Interstitial Si (Si_i) in diamond cubic silicon (charge -1, spin 1/2, about C2v symmetry, nucleus: Si with 4 Si at 2.35 to 2.36 Å, 6.72 Å from the atom with the most spin, mean of 4 alike) was studied in DD-PBE0 on HSE06 geometries (remark: probably depends on the cell's size; sensitive to the k-mesh; rough, as it's sensitive to the k-mesh; the isotropic part lacks core polarization), where its isotropic part of the ²⁹Si hyperfine tensor equals -6.14 MHz and its anisotropic HF interaction constant b for ²⁹Si (defined by A∥ = a + 2b) equals -0.25 MHz.
Within r²SCAN on HSE06 geometries, Al on the Si site (Al_Si) in alpha-quartz silica (charge +1, spin 1, about C2 symmetry, nucleus: Si with 4 O at 1.60 to 1.61 Å, 3.73 Å from the atom with the most spin, mean of 2 alike) (remark: HSE06, which gave the structure, may spread the hole too far; the isotropic part lacks core polarization) is found to have an isotropic part of the ²⁹Si hyperfine tensor of 3.35 MHz and an anisotropic HF interaction constant b for ²⁹Si (defined by A∥ = a + 2b) of -0.28 MHz.
Within DD-PBE0 on HSE06 geometries, the vacancy-H pair (v_Si–H_i) in zinc-blende Si0.5Ge0.5 (an ordered alloy, charge 0, spin 1/2, about Cs symmetry, nucleus: Si with 4 Ge at 2.39 to 2.42 Å, 5.96 Å from the atom with the most spin, mean of 2 alike) (remark: the isotropic part lacks core polarization) is found to have an isotropic part of the ²⁹Si hyperfine tensor of -14.7 MHz and an anisotropic HF interaction constant b for ²⁹Si (defined by A∥ = a + 2b) of -3.83 MHz.
The Cl-H pair (Cl_C–H_i) in 4H-silicon carbide (space group P6_3mc) (4H polytype, charge +1, spin 1/2, on the quasi-cubic site of C, about C1 symmetry, nucleus: Si with 4 C at 1.89 to 1.90 Å and 1 Si at 2.61 Å, 2.61 Å from the atom with the most spin) was studied in HSE06 (remark: the isotropic part lacks core polarization), where its isotropic part of the ²⁹Si hyperfine tensor equals -26.9 MHz and its anisotropic HF interaction constant b for ²⁹Si (defined by A∥ = a + 2b) equals -2.17 MHz.
Al on Si's site next to interstitial O in β-Si3N4 (space group P63/m) (charge 0, spin 1/2, about C1 symmetry, nucleus: Si with 4 N at 1.70 to 1.78 Å, 2.43 Å from the atom with the most spin) was studied in r²SCAN on HSE06 geometries (remark: the isotropic part lacks core polarization), where its isotropic part of the ²⁹Si hyperfine tensor equals 2.98 MHz and its anisotropic HF interaction constant b for ²⁹Si (defined by A∥ = a + 2b) equals -0.56 MHz.